| Compound | Space group | Method | Computed Kohn–Sham gap of the PbFCl-type polymorph relative to the original structure [eV] | ΔV/V for the transformation to the PbFCl structure type [%] |
|---|---|---|---|---|
| LiPtBi | #216 | the relaxation of a second structure type (r2SCAN) | 0.00 | -9.0 |
| ZrIrSb | F-43m | the relaxation of a second structure type (r2SCAN) | -1.67 | -7.7 |